DFT results

Q: What does PBEsol+D3 give for Sn2GeSi3N8 (C2) (+1.6% biaxial strain in the (001) plane, other dimensions held)?
A: The calculated E_g is 1.45 eV.

Q: What does r2SCAN give for AlBNP (#160)?
A: The calculated E_g is 0.00 eV.